Formula  Symmetry  System  Method  Remark  (-/3-) defect level above the top of the valence band [eV]  Pressure dependence of the (-1/-3) level above E$_V$, d(E$_T$ − E$_V$)/dP [meV/GPa]  d(E$_C$ − E$_T$)/dp, -1/-3 level [meV/GPa]
o-HfO$_2$  Pca2$_1$  complex formed by substitutional aluminum on the hafnium site and substitutional silicon on the hafnium site, global-minimum configuration found for each charge state  DD-r2SCAN  not checked against measurements  5.71  26  -14